{"formula": "short-circuited Mo(110)/Hf0.5Zr0.5O2(001)/Mo(110) capacitor with a polar Pca2_1 film", "case": "8 cation planes thick, ordered alloy, bcc Mo strained to fit the film, abrupt single-domain model, polarization counted from cubic fluorite, with 1/6 O removed for each outermost cation at its top interface, polarized away from the top interface, at the interface that the polarization points toward", "xc": "r2SCAN+rVV10", "remark": "not checked against measurements; the film reconstructed here", "areal density of contacts from the film's Zr to the electrode's Mo [per nm²]": 15.1, "shortest length of contacts from the film's Zr to the electrode's Mo [Å]": 2.80, "mean length of contacts from the film's Zr to the electrode's Mo [Å]": 3.25}
{"formula": "zero-bias junction of FE Hf0.5Zr0.5O2(001) (Pca2_1) with Mo-terminated MoN(0001) on both sides", "case": "8 cation planes thick, ordered alloy, NiAs-type MoN strained to fit the film, abrupt single-domain model, polarization counted from cubic fluorite, at the interface that the polarization points away from", "xc": "r2SCAN+rVV10", "remark": "not checked against measurements; the electrode is strained by up to 8.1%", "areal density of contacts from the film's Zr to the electrode's Mo [per nm²]": 11.4, "shortest length of contacts from the film's Zr to the electrode's Mo [Å]": 3.14, "mean length of contacts from the film's Zr to the electrode's Mo [Å]": 3.31}
{"formula": "a shorted capacitor of polar (Pca21) ZrO2 (111) between N-ended MoN(0001) electrodes", "case": "6 cation planes thick, NiAs-type MoN strained to fit the film, abrupt single-domain model, polarization counted from cubic fluorite, at the interface that the polarization points toward", "xc": "r2SCAN+rVV10", "remark": "not checked against measurements; an electrode reconstructed; the film became distorted at an interface", "areal density of contacts from the film's Zr to the electrode's Mo [per nm²]": 15.3, "shortest length of contacts from the film's Zr to the electrode's Mo [Å]": 3.41, "mean length of contacts from the film's Zr to the electrode's Mo [Å]": 3.72}